At the r2SCAN level, triclinic SnCuF6(010) surface (P-1, triclinic) (F termination above 2 F) shows a shift of the outer F atoms toward the vacuum, relative to the slab midplane of -0.01 Å.

According to r2SCAN, wurtzite-derived ZnSiN2(010) surface (N termination above ZnSi) has a shift of the outer N atoms toward the vacuum, relative to the slab midplane of 0.04 Å.

At the r2SCAN level, double perovskite YBa2SbO6(111) surface (a half layer of Y termination above BaO3) shows a shift of the outer Y atoms toward the vacuum, relative to the slab midplane of -0.22 Å.

According to r2SCAN, the (10-10) surface of CaAl12O19 (P63mc) (ending in Ca (out of CaAl6O2) over O, half a plane of O, Al6O2 (out of CaAl6O2) and 2 O) has a shift of the outer Ca atoms toward the vacuum, relative to the slab midplane of -0.46 Å.